DFT results

We ran r2SCAN on CaO (P63/mmc, #194) (absolute temperature 600 K) and found that its force from third-order IFCs as % of that from second-order IFCs at classical thermal displacements is 20, its four-phonon percentage of the total scattering rate of heat-carrying phonons is 17 and its coherences' conductivity κ_C as a percentage of total lattice thermal conductivity is 14.
When BaPdPtO6 (P312, #149) (absolute temperature 600 K) is calculated with r2SCAN, the median group velocity of heat-carrying phonons along the direction of lowest thermal conductivity is 1.5 km/s and the median heat-carrier lifetime in the least thermally conductive direction is 6.8 ps.
We ran r2SCAN on Ca3BN3 (P4/mmm) and found that its first moment of the normalized calcium partial phonon density of states is 218 cm⁻¹, its first moment of the normalized boron partial phonon density of states is 765 cm⁻¹ and its first moment of the normalized nitrogen partial phonon density of states is 460 cm⁻¹.
We ran r²SCAN+rVV10 on InAlTe2 (I4/mcm) and found that its nearest-neighbour bond length d(Al–Te) is 2.64 Å and its closest In–In contact distance is 3.36 Å.
We ran r2SCAN on Pb3ZrTi2O9 (Cm, #8) and found that its vibrational frequency with the highest IR intensity is 208 cm⁻¹, its integrated intensity of the strongest infrared absorption band is 3453 km/mol, its total integrated IR intensity is 22588 km/mol and its highest infrared-active longitudinal optical mode frequency is 821 cm⁻¹.
We ran r²SCAN+rVV10 on CdGaSbTe (R3m, #160) (absolute temperature 600 K) and found that its median mean free path Λ of thermal energy carriers is 21 nm, its median group velocity v_g of the heat carriers is 1.8 km/s and its median heat-carrier lifetime is 12 ps.
We ran r2SCAN on NdPO4 (P6222) and found that its max. EO coefficient r_ij is 0.06 pm/V, its largest EO figure of merit n³r is 0.28 pm/V and its highest n³r normalized by the relative permittivity in the field direction is 0.04 pm/V.
When Cs3OCl (Pnma) is calculated with r²SCAN+rVV10 and r²SCAN, the vibrational frequency with the highest IR intensity is 155 cm⁻¹, the integrated intensity of the strongest infrared absorption band is 455 km/mol, the total integrated IR intensity is 1448 km/mol and the highest infrared-active longitudinal optical mode frequency is 325 cm⁻¹.
When n-type carriers in RbZn(HSeO3)2Br (P2/c, #13) is calculated with r²SCAN with spin–orbit coupling, the highest power factor normalised by the relaxation time at 300 K with a Seebeck coefficient of magnitude no less than 100 microvolts per K is 4.9 ×10¹⁰ W/(m K² s).
When HfTe3 (P21/m) is calculated with r2SCAN, the room-temperature resistivity is 120.0 μΩ cm.
We ran r²SCAN+rVV10 on Pb3SbBr3 (P21/m) and found that its vibrational Helmholtz free energy at 50 K is 11 meV atom⁻¹, its vibrational Helmholtz free energy at 100 K is 0.0 meV atom⁻¹, its vibrational Helmholtz free energy at 200 K is -38 meV atom⁻¹, its vibrational Helmholtz free energy at 298 K is -87 meV atom⁻¹, its vibrational Helmholtz free energy at 600 K is -285 meV atom⁻¹ and its vibrational Helmholtz free energy at 1000 K is -607 meV atom⁻¹.
We ran r2SCAN on ScGaO3 (C2/c, #15) and found that its Sc rms displacement from equilibrium along a, ⟨u_a²⟩^(1/2), at 298 K is 0.076 Å, its rms displacement of Sc along the b axis at 298 K is 0.065 Å, its rms displacement of Sc along c at 298 K is 0.061 Å, its Ga rms displacement from equilibrium along a, ⟨u_a²⟩^(1/2), at 298 K is 0.064 Å, its rms displacement of Ga along the b axis at 298 K is 0.069 Å and its rms displacement of Ga along c at 298 K is 0.064 Å.
We ran r2SCAN on Cu4ZrS4 (I-42m, #121) and found that its max. EO coefficient r_ij is 4.04 pm/V, its largest EO figure of merit n³r is 93.0 pm/V and its highest n³r normalized by the relative permittivity in the field direction is 9.58 pm/V.
When InCrF4 (C2/c, #15) (absolute temperature 300 K) is calculated with r²SCAN+U, the lattice thermal conductivity (κ_l) along [100] is 0.83 W/m·K, the LTC along the b-axis is 1.8 W/m·K and the κ_L,c is 2.2 W/m·K.
When ReTeS (F-43m, #216) is calculated with HSE06, the electronic dielectric constant is 13.9, the refraction index is 3.72, the double refraction is 0.000, the electronic zero-frequency reflectivity R(0) is 0.332 and the electronic polarizability α_e is 12.6 Å³ per formula unit.
When LaAgSnTe3 (P21/m, #11) is calculated with r²SCAN with spin–orbit coupling (remark: The undoped crystal's own electrons and holes change the coefficient by 10 μV/K or more up to 10¹⁸ per cm³ at 900 K, and the second set's often at heavier doping and lower temperature too. Those values hang on the gap, and on giving electrons and holes the same relaxation time. r2SCAN usually makes a gap too narrow. HSE06 gives these bands a gap of 1.10 eV), the relaxation-time-normalized electrical conductivity of the undoped crystal at 600 K is 0.00056 ×10¹⁸ per Ω m s and the relaxation-time-normalized electrical conductivity of the undoped crystal at 900 K is 0.020 ×10¹⁸ per Ω m s.
We ran r²SCAN+U on AgCoPO4 (P-1, #2) (absolute temperature 300 K) and found that its median mean free path Λ of thermal energy carriers is 1.6 nm, its median group velocity v_g of the heat carriers is 1.5 km/s and its median heat-carrier lifetime is 1.2 ps.
When Cu2MgSiTeSe3 (Cm, #8) (absolute temperature 300 K) is calculated with r2SCAN, the median mean free path Λ of thermal energy carriers is 140 nm, the median group velocity v_g of the heat carriers is 2.2 km/s and the median heat-carrier lifetime is 45 ps.
When electrons in BaCaZr2O6 (Imm2) is calculated with r²SCAN with spin–orbit coupling, the highest power factor normalised by the relaxation time at 300 K with a Seebeck coefficient of magnitude no less than 100 microvolts per K is 14 ×10¹⁰ W/(m K² s).
When Mg2TeS (R3m, #160) is calculated with r²SCAN with spin–orbit coupling, the carrier concentration n = p in the undoped material at 900 K is 3.8e+14 cm⁻³.
When Na14Cd2O9 (P-3) is calculated with HSE06, the electronic dielectric constant is 2.87, the refraction index is 1.69, the double refraction is 0.004, the electronic zero-frequency reflectivity R(0) is 0.066 and the electronic polarizability α_e is 33.7 Å³ per formula unit.
When Ca4MgSi2N6 (Fddd, #70) is calculated with r2SCAN, the highest infrared-active longitudinal optical mode frequency is 960 cm⁻¹.
We ran HSE06 with spin–orbit coupling on holes in Rb2AgAsS4 (P-1) and found that its Seebeck coefficient at 300 K and a carrier concentration of 1e+18 cm⁻³ is 644 uV/K, its Seebeck coefficient at 300 K and a carrier concentration of 1e+19 cm⁻³ is 446 uV/K, its Seebeck coefficient at 300 K and a carrier concentration of 1e+20 cm⁻³ is 255 uV/K and its Seebeck coefficient at 300 K and a carrier concentration of 1e+21 cm⁻³ is 99 uV/K.
We ran HSE06 with spin–orbit coupling on n-type carriers in Lu2WO6 (P2/c, #13) (remark: The electrons are so heavy that they may hop rather than move in bands, which the calculation assumes) and found that its Seebeck coefficient at 900 K and a carrier concentration of 1e+18 cm⁻³ is -810 uV/K, its Seebeck coefficient at 900 K and a carrier concentration of 1e+19 cm⁻³ is -611 uV/K, its Seebeck coefficient at 900 K and a carrier concentration of 1e+20 cm⁻³ is -413 uV/K and its Seebeck coefficient at 900 K and a carrier concentration of 1e+21 cm⁻³ is -215 uV/K.